Relaxed structures from a DFT study of these cases:
- dicarbonyl(cyclopentadienyl)cobalt adsorbed on bare Co(0001)
- the reaction CoCp(CO)2 → Co(CO)2* + C5H5* (CoCp(CO)2 = dicarbonyl(cyclopentadienyl)cobalt) on bare Co(0001)
- the reaction CoCp(CO)2 → Co(C5H5)(CO)* + CO* (CoCp(CO)2 = dicarbonyl(cyclopentadienyl)cobalt) on bare Co(0001)
- the reaction CoCp(CO)2 → C7H4CoO2* + H* (by C-H scission; CoCp(CO)2 = dicarbonyl(cyclopentadienyl)cobalt) on bare Co(0001)

They can include metastable forms and reference structures, such as a clean host or a free molecule. Learned potentials proposed many of the starting structures, and made any amorphous part.

A slab (C7Co65H5O2, net moment 114 μB), relaxed in r2SCAN+rVV10 with the first 32 atoms held:
79
Lattice="9.8533 0 0 -4.9267 8.5332 0 0 0 27.5" pbc="T T F"
Co 0 1.422 6
Co 2.463 1.422 6
Co 4.927 1.422 6
Co 7.39 1.422 6
Co -1.232 3.556 6
Co 1.232 3.556 6
Co 3.695 3.556 6
Co 6.158 3.556 6
Co -2.463 5.689 6
Co 0 5.689 6
Co 2.463 5.689 6
Co 4.927 5.689 6
Co -3.695 7.822 6
Co -1.232 7.822 6
Co 1.232 7.822 6
Co 3.695 7.822 6
Co 1.232 0.711 8.001
Co 3.695 0.711 8.001
Co 6.158 0.711 8.001
Co 8.622 0.711 8.001
Co 0 2.844 8.001
Co 2.463 2.844 8.001
Co 4.927 2.844 8.001
Co 7.39 2.844 8.001
Co -1.232 4.978 8.001
Co 1.232 4.978 8.001
Co 3.695 4.978 8.001
Co 6.158 4.978 8.001
Co -2.463 7.111 8.001
Co 0 7.111 8.001
Co 2.463 7.111 8.001
Co 4.927 7.111 8.001
Co -0.005 1.426 10.045
Co 1.23 3.558 10.05
Co 4.923 5.686 10.044
Co 2.464 1.422 10.06
Co 4.921 1.421 10.072
Co 7.38 1.423 10.059
Co 3.695 3.55 10.058
Co 6.149 3.549 10.059
Co -1.239 3.558 10.05
Co -2.467 5.705 10.071
Co -0.005 5.695 10.056
Co 2.459 5.705 10.071
Co -3.69 7.818 10.067
Co -1.248 7.829 10.085
Co 1.239 7.829 10.085
Co 3.682 7.818 10.067
Co 1.213 0.723 11.959
Co 8.633 0.723 11.958
Co -0.004 2.849 11.978
Co 4.923 2.829 12.036
Co 2.46 2.856 11.972
Co 7.387 2.857 11.974
Co -1.234 4.966 11.969
Co 1.227 4.966 11.968
Co 3.7 4.969 11.957
Co 6.148 4.97 11.96
Co -0.003 7.111 11.972
Co 4.924 7.107 11.957
Co 3.654 0.733 12.067
Co 6.194 0.733 12.064
Co -2.487 7.095 12.082
Co 2.481 7.093 12.08
C -1.363 8.388 13.69
C 1.355 8.388 13.686
Co 4.926 1.061 14.165
O 2.015 7.539 14.241
O -2.022 7.546 14.255
H 3.588 3.616 14.717
H 6.279 3.606 14.723
C 4.222 2.848 15.135
C 5.638 2.843 15.139
C 6.069 1.649 15.79
C 3.78 1.657 15.785
H 7.096 1.342 15.922
H 2.751 1.358 15.913
C 4.921 0.921 16.213
H -0.01 8.507 16.728

A slab (C7Co65H5O2, net moment 114.1 μB), relaxed in r2SCAN+rVV10 with the first 32 atoms held:
79
Lattice="9.8533 0 0 -4.9267 8.5332 0 0 0 27.5" pbc="T T F"
Co 0 1.422 6
Co 2.463 1.422 6
Co 4.927 1.422 6
Co 7.39 1.422 6
Co -1.232 3.556 6
Co 1.232 3.556 6
Co 3.695 3.556 6
Co 6.158 3.556 6
Co -2.463 5.689 6
Co 0 5.689 6
Co 2.463 5.689 6
Co 4.927 5.689 6
Co -3.695 7.822 6
Co -1.232 7.822 6
Co 1.232 7.822 6
Co 3.695 7.822 6
Co 1.232 0.711 8.001
Co 3.695 0.711 8.001
Co 6.158 0.711 8.001
Co 8.622 0.711 8.001
Co 0 2.844 8.001
Co 2.463 2.844 8.001
Co 4.927 2.844 8.001
Co 7.39 2.844 8.001
Co -1.232 4.978 8.001
Co 1.232 4.978 8.001
Co 3.695 4.978 8.001
Co 6.158 4.978 8.001
Co -2.463 7.111 8.001
Co 0 7.111 8.001
Co 2.463 7.111 8.001
Co 4.927 7.111 8.001
Co 6.151 3.552 10.047
Co -2.454 5.684 10.045
Co -1.232 7.83 10.047
Co 3.69 7.825 10.047
Co 0.003 1.421 10.051
Co 2.459 1.439 10.111
Co 4.922 1.425 10.063
Co 7.377 1.424 10.06
Co 1.255 3.542 10.089
Co -1.223 3.554 10.052
Co 3.678 3.551 10.111
Co 0.006 5.682 10.053
Co 2.466 5.687 10.051
Co 4.918 5.678 10.054
Co -3.691 7.835 10.054
Co 1.223 7.832 10.06
Co 6.185 4.976 11.948
Co -2.449 7.088 11.949
Co 4.916 7.117 11.938
Co 1.176 0.687 12.026
Co 3.695 0.68 12.027
Co 6.138 0.723 12.032
Co 8.594 0.722 11.957
Co 0.016 2.856 11.977
Co 4.954 2.859 12.026
Co 7.399 2.851 11.964
Co -1.214 4.968 11.984
Co 1.229 4.958 11.977
Co 3.688 5.038 12.026
Co -0.001 7.1 11.964
Co 2.439 7.13 11.958
Co 2.493 2.827 12.339
C 2.465 1.203 13.554
C 3.883 3.663 13.554
O 1.544 0.612 14.117
O 3.937 4.755 14.118
Co 4.074 1.914 14.16
H 6.583 0.498 14.524
C 5.75 0.965 15.034
H 6.41 3.088 15.24
H -0.653 7.833 15.225
C 4.544 0.325 15.434
C 5.673 2.325 15.442
C 3.738 1.284 16.12
C 4.433 2.515 16.125
H 2.748 1.107 16.508
H 4.071 3.451 16.519

A slab (C7Co65H5O2, net moment 114.6 μB), relaxed in r2SCAN+rVV10 with the first 32 atoms held:
79
Lattice="9.8533 0 0 -4.9267 8.5332 0 0 0 27.5" pbc="T T F"
Co 0 1.422 6
Co 2.463 1.422 6
Co 4.927 1.422 6
Co 7.39 1.422 6
Co -1.232 3.556 6
Co 1.232 3.556 6
Co 3.695 3.556 6
Co 6.158 3.556 6
Co -2.463 5.689 6
Co 0 5.689 6
Co 2.463 5.689 6
Co 4.927 5.689 6
Co -3.695 7.822 6
Co -1.232 7.822 6
Co 1.232 7.822 6
Co 3.695 7.822 6
Co 1.232 0.711 8.001
Co 3.695 0.711 8.001
Co 6.158 0.711 8.001
Co 8.622 0.711 8.001
Co 0 2.844 8.001
Co 2.463 2.844 8.001
Co 4.927 2.844 8.001
Co 7.39 2.844 8.001
Co -1.232 4.978 8.001
Co 1.232 4.978 8.001
Co 3.695 4.978 8.001
Co 6.158 4.978 8.001
Co -2.463 7.111 8.001
Co 0 7.111 8.001
Co 2.463 7.111 8.001
Co 4.927 7.111 8.001
Co -0.007 1.422 10.053
Co 2.459 1.425 10.06
Co 4.924 1.422 10.055
Co 7.386 1.425 10.058
Co -1.235 3.569 10.074
Co 1.231 3.556 10.055
Co 3.688 3.557 10.057
Co 6.151 3.563 10.066
Co -2.463 5.681 10.109
Co -0.014 5.684 10.074
Co 2.459 5.696 10.05
Co 4.929 5.688 10.063
Co -3.695 7.822 10.059
Co -1.24 7.824 10.062
Co 1.227 7.824 10.058
Co 3.69 7.825 10.061
Co 1.226 0.718 11.977
Co 3.693 0.72 11.98
Co 6.155 0.714 11.987
Co 8.618 0.715 11.989
Co 0.007 2.837 11.968
Co 2.46 2.844 11.987
Co 4.912 2.835 11.973
Co 7.384 2.839 11.969
Co 1.248 4.978 11.968
Co 3.68 4.979 11.972
Co 6.128 4.973 12.026
Co -2.468 7.129 12.002
Co 0.008 7.122 11.972
Co 2.46 7.115 11.989
Co 4.912 7.122 11.971
Co -1.212 4.978 12.073
C -1.472 4.525 14.624
C -1.322 5.936 14.62
H -0.39 6.481 14.633
H -0.676 3.798 14.656
H 6.541 3.246 14.829
C 6.969 4.236 14.764
C 6.249 5.463 14.801
C -2.638 6.515 14.779
H -2.85 7.572 14.844
H 5.181 5.577 14.899
Co -2.27 5.329 16.408
C -2.257 4.072 17.59
C -2.1 6.562 17.6
O 7.594 3.242 18.381
O -1.995 7.382 18.396

A slab (C7Co65H5O2, net moment 114 μB), relaxed in r2SCAN+rVV10 with the first 32 atoms held:
79
Lattice="9.8533 0 0 -4.9267 8.5332 0 0 0 27.5" pbc="T T F"
Co 0 1.422 6
Co 2.463 1.422 6
Co 4.927 1.422 6
Co 7.39 1.422 6
Co -1.232 3.556 6
Co 1.232 3.556 6
Co 3.695 3.556 6
Co 6.158 3.556 6
Co -2.463 5.689 6
Co 0 5.689 6
Co 2.463 5.689 6
Co 4.927 5.689 6
Co -3.695 7.822 6
Co -1.232 7.822 6
Co 1.232 7.822 6
Co 3.695 7.822 6
Co 1.232 0.711 8.001
Co 3.695 0.711 8.001
Co 6.158 0.711 8.001
Co 8.622 0.711 8.001
Co 0 2.844 8.001
Co 2.463 2.844 8.001
Co 4.927 2.844 8.001
Co 7.39 2.844 8.001
Co -1.232 4.978 8.001
Co 1.232 4.978 8.001
Co 3.695 4.978 8.001
Co 6.158 4.978 8.001
Co -2.463 7.111 8.001
Co 0 7.111 8.001
Co 2.463 7.111 8.001
Co 4.927 7.111 8.001
Co -1.236 3.556 10.049
Co -2.465 5.689 10.046
Co 3.688 7.825 10.043
Co 0.009 1.418 10.069
Co 2.456 1.412 10.086
Co 4.92 1.423 10.073
Co 7.376 1.426 10.057
Co 1.232 3.557 10.056
Co 3.701 3.565 10.085
Co 6.148 3.554 10.06
Co -0.002 5.695 10.051
Co 2.473 5.684 10.07
Co 4.913 5.686 10.068
Co -3.699 7.836 10.067
Co -1.235 7.829 10.059
Co 1.224 7.832 10.061
Co 6.145 0.725 12.037
Co 8.608 0.711 11.951
Co 2.46 2.847 11.973
Co 7.398 2.844 11.969
Co -0.013 2.855 11.966
Co -1.231 4.979 11.979
Co 1.218 4.985 11.968
Co 6.171 4.987 11.961
Co -2.465 7.095 11.959
Co 0.007 7.109 11.975
Co 2.458 7.122 11.96
Co 4.92 7.115 11.958
Co 1.199 0.704 12.084
Co 3.689 0.668 12.063
Co 4.959 2.867 12.066
Co 3.688 5.002 12.079
C 2.879 1.034 13.686
C 4.26 3.386 13.695
O 1.808 0.889 14.232
Co 4.601 1.594 14.164
O 3.883 4.38 14.27
H 7.458 0.992 14.591
H 0.763 7.513 14.848
C 6.485 1.053 15.056
C 0.634 8.523 15.208
C 5.91 2.216 15.647
H 6.356 3.199 15.66
C 4.424 0.492 15.913
C 4.642 1.864 16.201
H -1.389 8.461 16.157
H 3.962 2.529 16.71

A slab (C7Co65H5O2, net moment 114.5 μB), relaxed in r2SCAN+rVV10 with the first 32 atoms held:
79
Lattice="9.8533 0 0 -4.9267 8.5332 0 0 0 27.5" pbc="T T F"
Co 0 1.422 6
Co 2.463 1.422 6
Co 4.927 1.422 6
Co 7.39 1.422 6
Co -1.232 3.556 6
Co 1.232 3.556 6
Co 3.695 3.556 6
Co 6.158 3.556 6
Co -2.463 5.689 6
Co 0 5.689 6
Co 2.463 5.689 6
Co 4.927 5.689 6
Co -3.695 7.822 6
Co -1.232 7.822 6
Co 1.232 7.822 6
Co 3.695 7.822 6
Co 1.232 0.711 8.001
Co 3.695 0.711 8.001
Co 6.158 0.711 8.001
Co 8.622 0.711 8.001
Co 0 2.844 8.001
Co 2.463 2.844 8.001
Co 4.927 2.844 8.001
Co 7.39 2.844 8.001
Co -1.232 4.978 8.001
Co 1.232 4.978 8.001
Co 3.695 4.978 8.001
Co 6.158 4.978 8.001
Co -2.463 7.111 8.001
Co 0 7.111 8.001
Co 2.463 7.111 8.001
Co 4.927 7.111 8.001
Co -0.001 1.421 10.048
Co -3.698 7.828 10.049
Co 2.459 1.424 10.055
Co 4.921 1.424 10.052
Co 7.385 1.429 10.055
Co -1.24 3.556 10.051
Co 1.229 3.57 10.066
Co 3.691 3.567 10.066
Co 6.155 3.556 10.061
Co -2.47 5.693 10.051
Co 0.004 5.688 10.077
Co 2.455 5.695 10.117
Co 4.915 5.685 10.063
Co -1.231 7.824 10.056
Co 1.242 7.813 10.091
Co 3.674 7.814 10.075
Co 1.225 0.716 11.988
Co 3.692 0.719 11.981
Co 6.155 0.725 11.972
Co 8.622 0.72 11.965
Co -0.007 2.838 11.965
Co 2.461 2.823 11.965
Co 4.924 2.846 11.981
Co 7.385 2.848 11.984
Co -1.249 4.971 11.965
Co 1.212 4.967 12.048
Co 3.706 4.975 12.036
Co 6.157 4.977 11.979
Co -2.471 7.112 11.978
Co -0.028 7.125 11.985
Co 4.953 7.125 11.953
Co 2.475 7.128 12.119
C 2.569 5.784 14.026
H 3.519 5.229 14.079
C 2.477 7.201 14.33
H 1.077 4.131 14.497
C 1.298 5.188 14.487
H 3.318 7.864 14.464
C 0.411 6.236 14.878
C 1.147 7.447 14.863
H 0.771 8.42 15.141
H -0.624 6.119 15.159
Co 2.045 6.112 16.147
C 2.449 4.706 17.067
C 2.357 7.182 17.465
O 2.695 3.78 17.698
O 2.548 7.879 18.355

A slab (C7Co65H5O2, net moment 114.7 μB), relaxed in r2SCAN+rVV10 with the first 32 atoms held:
79
Lattice="9.8533 0 0 -4.9267 8.5332 0 0 0 27.5" pbc="T T F"
Co 0 1.422 6
Co 2.463 1.422 6
Co 4.927 1.422 6
Co 7.39 1.422 6
Co -1.232 3.556 6
Co 1.232 3.556 6
Co 3.695 3.556 6
Co 6.158 3.556 6
Co -2.463 5.689 6
Co 0 5.689 6
Co 2.463 5.689 6
Co 4.927 5.689 6
Co -3.695 7.822 6
Co -1.232 7.822 6
Co 1.232 7.822 6
Co 3.695 7.822 6
Co 1.232 0.711 8.001
Co 3.695 0.711 8.001
Co 6.158 0.711 8.001
Co 8.622 0.711 8.001
Co 0 2.844 8.001
Co 2.463 2.844 8.001
Co 4.927 2.844 8.001
Co 7.39 2.844 8.001
Co -1.232 4.978 8.001
Co 1.232 4.978 8.001
Co 3.695 4.978 8.001
Co 6.158 4.978 8.001
Co -2.463 7.111 8.001
Co 0 7.111 8.001
Co 2.463 7.111 8.001
Co 4.927 7.111 8.001
Co -0.001 1.421 10.048
Co 2.467 1.419 10.042
Co 4.937 1.416 10.04
Co 1.228 3.55 10.048
Co -3.706 7.816 10.038
Co -1.228 7.823 10.028
Co 1.238 7.813 10.048
Co 7.398 1.431 10.067
Co -1.242 3.571 10.105
Co 3.693 3.565 10.056
Co 6.165 3.555 10.072
Co -2.474 5.686 10.084
Co -0.02 5.681 10.066
Co 2.466 5.679 10.064
Co 4.924 5.689 10.109
Co 3.707 7.809 10.074
Co 4.899 2.812 11.947
Co 1.231 0.719 11.961
Co 3.704 0.722 11.952
Co 6.168 0.698 11.968
Co 8.649 0.682 11.97
Co 0.018 2.848 11.978
Co 2.447 2.834 11.964
Co 7.4 2.803 12.047
Co 1.189 4.984 11.963
Co 3.643 4.953 12.048
Co 0 7.114 11.966
Co 2.468 7.121 11.972
Co -2.432 7.182 11.951
Co 6.13 4.911 12.093
Co -1.264 5.014 12.146
Co 4.982 7.1 12.123
C -2.457 4.305 13.52
C 4.969 5.743 13.518
Co -3.043 6.133 14.013
O 4.073 5.272 14.207
O 7.441 3.335 14.259
H -0.654 7.664 14.728
H 1.908 0.411 14.782
C -1.581 7.27 15.118
C -2.828 7.947 15.149
C -1.766 5.984 15.7
H -1.011 5.219 15.79
C -3.782 7.077 15.753
H 5.023 7.291 15.89
C -3.126 5.865 16.097
H 6.267 4.993 16.533

A slab (C7Co65H5O2, net moment 115.2 μB), relaxed in r2SCAN+rVV10 with the first 32 atoms held:
79
Lattice="9.8533 0 0 -4.9267 8.5332 0 0 0 27.5" pbc="T T F"
Co 0 1.422 6
Co 2.463 1.422 6
Co 4.927 1.422 6
Co 7.39 1.422 6
Co -1.232 3.556 6
Co 1.232 3.556 6
Co 3.695 3.556 6
Co 6.158 3.556 6
Co -2.463 5.689 6
Co 0 5.689 6
Co 2.463 5.689 6
Co 4.927 5.689 6
Co -3.695 7.822 6
Co -1.232 7.822 6
Co 1.232 7.822 6
Co 3.695 7.822 6
Co 1.232 0.711 8.001
Co 3.695 0.711 8.001
Co 6.158 0.711 8.001
Co 8.622 0.711 8.001
Co 0 2.844 8.001
Co 2.463 2.844 8.001
Co 4.927 2.844 8.001
Co 7.39 2.844 8.001
Co -1.232 4.978 8.001
Co 1.232 4.978 8.001
Co 3.695 4.978 8.001
Co 6.158 4.978 8.001
Co -2.463 7.111 8.001
Co 0 7.111 8.001
Co 2.463 7.111 8.001
Co 4.927 7.111 8.001
Co 0.009 1.414 10.043
Co 4.927 1.426 10.046
Co 7.385 1.415 10.046
Co -1.235 3.548 10.042
Co 3.703 7.821 10.025
Co 2.471 1.432 10.068
Co 1.242 3.543 10.066
Co 3.674 3.569 10.1
Co 6.154 3.568 10.064
Co -2.485 5.674 10.075
Co -0.01 5.685 10.061
Co 2.458 5.692 10.076
Co 4.913 5.672 10.098
Co -3.692 7.811 10.051
Co -1.23 7.805 10.072
Co 1.212 7.811 10.059
Co 1.234 0.694 11.963
Co 3.712 0.682 11.968
Co 6.157 0.71 11.967
Co 8.634 0.734 11.955
Co -0.04 2.83 11.953
Co 4.936 2.839 11.961
Co 7.389 2.838 11.973
Co 1.18 4.946 12.006
Co -1.24 4.973 11.969
Co -2.451 7.109 11.987
Co 4.923 7.131 11.975
Co 2.514 7.178 11.983
Co 2.465 2.8 12.065
Co 3.679 4.998 12.129
Co 6.137 4.975 12.136
Co 0.044 7.078 12.067
C 2.188 4.336 13.573
C 6.012 5.038 13.865
Co 1.916 6.097 13.933
O 2.367 3.277 14.162
H 6.691 0.398 14.605
O 5.927 5.087 15.017
C 1.827 7.93 15.007
H -0.324 7.338 15.223
H 4.031 7.608 15.19
C 3.027 7.242 15.34
C 0.72 7.094 15.353
C 1.243 5.895 15.902
C 2.668 5.984 15.89
H 0.667 5.043 16.23
H 3.355 5.215 16.206

A slab (C7Co65H5O2, net moment 115.3 μB), relaxed in r2SCAN+rVV10 with the first 32 atoms held:
79
Lattice="9.8533 0 0 -4.9267 8.5332 0 0 0 27.5" pbc="T T F"
Co 0 1.422 6
Co 2.463 1.422 6
Co 4.927 1.422 6
Co 7.39 1.422 6
Co -1.232 3.556 6
Co 1.232 3.556 6
Co 3.695 3.556 6
Co 6.158 3.556 6
Co -2.463 5.689 6
Co 0 5.689 6
Co 2.463 5.689 6
Co 4.927 5.689 6
Co -3.695 7.822 6
Co -1.232 7.822 6
Co 1.232 7.822 6
Co 3.695 7.822 6
Co 1.232 0.711 8.001
Co 3.695 0.711 8.001
Co 6.158 0.711 8.001
Co 8.622 0.711 8.001
Co 0 2.844 8.001
Co 2.463 2.844 8.001
Co 4.927 2.844 8.001
Co 7.39 2.844 8.001
Co -1.232 4.978 8.001
Co 1.232 4.978 8.001
Co 3.695 4.978 8.001
Co 6.158 4.978 8.001
Co -2.463 7.111 8.001
Co 0 7.111 8.001
Co 2.463 7.111 8.001
Co 4.927 7.111 8.001
Co 2.455 1.433 10.041
Co 4.92 1.438 10.038
Co 7.391 1.399 10.005
Co -1.236 7.831 10.019
Co 1.244 7.816 10.038
Co -0.011 1.442 10.072
Co -1.234 3.554 10.051
Co 1.217 3.576 10.095
Co 3.687 3.583 10.067
Co 6.121 3.58 10.073
Co -2.476 5.682 10.062
Co 0.034 5.687 10.05
Co 2.484 5.7 10.123
Co 4.925 5.688 10.078
Co -3.707 7.825 10.054
Co 3.71 7.8 10.101
Co 6.117 0.717 11.923
Co 7.37 2.758 11.91
Co -2.458 7.119 11.94
Co -0.029 7.146 11.924
Co 1.215 0.734 11.96
Co 3.672 0.717 11.957
Co 8.61 0.709 12.007
Co 2.473 2.836 11.959
Co -1.208 5.043 11.979
Co 4.894 2.811 12.07
Co -0.025 2.867 12.118
Co 3.712 4.987 12.085
Co 4.981 7.108 12.067
Co 2.383 7.169 12.071
Co 6.246 4.938 12.191
Co 1.241 4.974 12.177
C 6.055 3.218 13.456
C 0.008 4.311 13.488
Co -1.864 3.787 13.829
C 4.597 6.017 14.011
C 4.503 7.464 14.034
C 3.085 7.804 14.041
C 3.249 5.466 14.085
C 2.326 6.591 14.109
H 7.632 0.227 14.384
H 5.446 5.498 14.437
H 1.323 6.531 14.508
H -4.597 8.094 14.491
H 3.031 4.524 14.576
O 6.234 3.236 14.685
O -0.103 4.303 14.728

A slab (C7Co65H5O2, net moment 115.4 μB), relaxed in r2SCAN+rVV10 with the first 32 atoms held:
79
Lattice="9.8533 0 0 -4.9267 8.5332 0 0 0 27.5" pbc="T T F"
Co 0 1.422 6
Co 2.463 1.422 6
Co 4.927 1.422 6
Co 7.39 1.422 6
Co -1.232 3.555 6
Co 1.232 3.555 6
Co 3.695 3.555 6
Co 6.158 3.555 6
Co -2.463 5.689 6
Co 0 5.689 6
Co 2.463 5.689 6
Co 4.927 5.689 6
Co -3.695 7.822 6
Co -1.232 7.822 6
Co 1.232 7.822 6
Co 3.695 7.822 6
Co 1.232 0.711 8.001
Co 3.695 0.711 8.001
Co 6.158 0.711 8.001
Co 8.622 0.711 8.001
Co 0 2.844 8.001
Co 2.463 2.844 8.001
Co 4.927 2.844 8.001
Co 7.39 2.844 8.001
Co -1.232 4.978 8.001
Co 1.232 4.978 8.001
Co 3.695 4.978 8.001
Co 6.158 4.978 8.001
Co -2.463 7.111 8.001
Co 0 7.111 8.001
Co 2.463 7.111 8.001
Co 4.927 7.111 8.001
Co 2.449 5.693 10.043
Co 4.955 5.693 10.049
Co -3.694 7.84 10.035
Co -0.012 1.429 10.067
Co 2.46 1.437 10.056
Co 4.938 1.424 10.05
Co 7.379 1.416 10.051
Co -1.221 3.547 10.05
Co 1.228 3.541 10.08
Co 3.694 3.523 10.052
Co 6.151 3.574 10.082
Co -2.477 5.688 10.055
Co -0.006 5.709 10.058
Co -1.217 7.825 10.067
Co 1.228 7.822 10.113
Co 3.688 7.807 10.06
Co 3.684 0.749 11.947
Co 8.612 0.691 11.947
Co -1.27 4.986 11.938
Co 3.708 4.967 11.911
Co 1.255 0.711 11.952
Co -0.055 2.82 12.048
Co 7.371 2.842 11.955
Co 1.184 4.961 11.993
Co -2.445 7.122 11.982
Co 4.948 7.125 11.987
Co 6.126 0.747 12.07
Co 4.936 2.849 12.095
Co 2.459 2.865 12.115
Co 0.012 7.078 12.088
Co 2.522 7.079 12.072
Co 6.133 4.97 12.178
H -3.611 6.438 13.021
C 4.866 4.262 13.41
C 1.259 3.589 13.544
C 1.366 8.122 13.623
Co 2.502 4.96 13.946
C 2.699 7.788 14.121
O 0.417 3.039 14.237
H 3.506 8.518 14.19
C 0.474 7.189 14.258
H -0.6 7.312 14.362
O 4.489 4.391 14.562
C 1.236 6.31 15.12
C 2.59 6.717 15.094
H 3.338 6.489 15.842
H 0.789 5.662 15.864

A slab (C7Co65H5O2, net moment 115.4 μB), relaxed in r2SCAN+rVV10 with the first 32 atoms held:
79
Lattice="9.8533 0 0 -4.9267 8.5332 0 0 0 27.5" pbc="T T F"
Co 0 1.422 6
Co 2.463 1.422 6
Co 4.927 1.422 6
Co 7.39 1.422 6
Co -1.232 3.556 6
Co 1.232 3.556 6
Co 3.695 3.556 6
Co 6.158 3.556 6
Co -2.463 5.689 6
Co 0 5.689 6
Co 2.463 5.689 6
Co 4.927 5.689 6
Co -3.695 7.822 6
Co -1.232 7.822 6
Co 1.232 7.822 6
Co 3.695 7.822 6
Co 1.232 0.711 8.001
Co 3.695 0.711 8.001
Co 6.158 0.711 8.001
Co 8.622 0.711 8.001
Co 0 2.844 8.001
Co 2.463 2.844 8.001
Co 4.927 2.844 8.001
Co 7.39 2.844 8.001
Co -1.232 4.978 8.001
Co 1.232 4.978 8.001
Co 3.695 4.978 8.001
Co 6.158 4.978 8.001
Co -2.463 7.111 8.001
Co 0 7.111 8.001
Co 2.463 7.111 8.001
Co 4.927 7.111 8.001
Co -0.005 1.423 10.034
Co 2.457 1.418 10.036
Co 7.377 1.425 10.045
Co 3.69 3.545 10.042
Co -1.228 3.557 10.04
Co 2.453 5.708 10.046
Co -3.694 7.83 10.041
Co 4.927 1.432 10.057
Co 1.219 3.547 10.058
Co 6.144 3.571 10.089
Co -2.481 5.679 10.075
Co -0.014 5.706 10.055
Co 4.945 5.691 10.06
Co -1.222 7.816 10.065
Co 1.231 7.828 10.114
Co 3.684 7.811 10.061
Co 3.698 0.73 11.938
Co 8.634 0.733 11.921
Co 3.675 4.973 11.944
Co 1.238 0.712 11.952
Co 2.47 2.805 12.013
Co 7.401 2.856 11.957
Co -1.241 4.973 11.959
Co 1.23 4.961 11.987
Co -2.448 7.107 11.984
Co 4.937 7.132 11.978
Co 6.149 0.773 12.067
Co -0.018 2.833 12.075
Co 4.932 2.865 12.086
Co 0.009 7.089 12.07
Co 2.502 7.095 12.109
Co 6.125 4.963 12.182
H -3.634 6.451 13.017
C 1.134 3.571 13.341
C 4.741 4.249 13.409
C 1.358 8.178 13.632
Co 2.537 5.399 14.066
H 3.545 8.345 14.206
H -0.734 7.641 14.298
C 2.619 7.781 14.266
C 0.338 7.511 14.415
O 1.437 3.687 14.524
O 4.401 4.441 14.565
C 2.328 6.953 15.409
C 0.919 6.789 15.464
H 0.382 6.229 16.216
H 3.023 6.735 16.212

A slab (C7Co65H5O2, net moment 115.2 μB), relaxed in r2SCAN+rVV10 with the first 32 atoms held:
79
Lattice="9.8533 0 0 -4.9267 8.5332 0 0 0 27.5" pbc="T T F"
Co 0 1.422 6
Co 2.463 1.422 6
Co 4.927 1.422 6
Co 7.39 1.422 6
Co -1.232 3.555 6
Co 1.232 3.555 6
Co 3.695 3.555 6
Co 6.158 3.555 6
Co -2.463 5.689 6
Co 0 5.689 6
Co 2.463 5.689 6
Co 4.927 5.689 6
Co -3.695 7.822 6
Co -1.232 7.822 6
Co 1.232 7.822 6
Co 3.695 7.822 6
Co 1.232 0.711 8.001
Co 3.695 0.711 8.001
Co 6.158 0.711 8.001
Co 8.622 0.711 8.001
Co 0 2.844 8.001
Co 2.463 2.844 8.001
Co 4.927 2.844 8.001
Co 7.39 2.844 8.001
Co -1.232 4.978 8.001
Co 1.232 4.978 8.001
Co 3.695 4.978 8.001
Co 6.158 4.978 8.001
Co -2.463 7.111 8.001
Co 0 7.111 8.001
Co 2.463 7.111 8.001
Co 4.927 7.111 8.001
Co 4.927 1.424 10.03
Co 6.149 3.519 10.03
Co 1.22 3.553 10.045
Co 3.713 3.555 10.043
Co -2.446 5.688 10.022
Co 4.907 5.725 10.023
Co -1.21 7.82 10.037
Co -0.011 1.416 10.108
Co 2.44 1.415 10.052
Co 7.409 1.404 10.067
Co -1.243 3.569 10.089
Co -0.008 5.694 10.095
Co 2.453 5.684 10.054
Co -3.719 7.843 10.118
Co 1.23 7.808 10.063
Co 3.709 7.82 10.1
Co 3.707 0.741 11.938
Co 6.133 0.696 11.946
Co 2.501 2.868 11.941
Co 6.131 4.949 11.871
Co 3.689 4.965 11.949
Co 7.385 2.831 12.046
Co 0.002 2.88 12.01
Co 1.241 4.971 11.976
Co -2.45 7.124 11.966
Co 2.464 7.096 12.002
Co 8.596 0.71 12.082
Co 1.273 0.766 12.119
Co 4.938 2.813 12.113
Co -1.239 4.994 12.096
Co -0.01 7.108 12.113
Co 4.978 7.063 12.194
C 6.071 3.74 13.343
C -1.226 6.556 13.445
Co -3.312 6 13.885
C 0.113 1.45 14.035
C 3.895 7.954 14.028
C 8.646 0.855 14.084
C 1.102 0.42 14.16
C 5.336 7.649 14.199
H 0.298 2.495 14.284
H 3.122 7.271 14.372
H 7.779 1.35 14.504
O 6.217 4.008 14.537
H 2.082 0.573 14.595
O -1.426 6.526 14.657
H 5.552 6.968 15.089
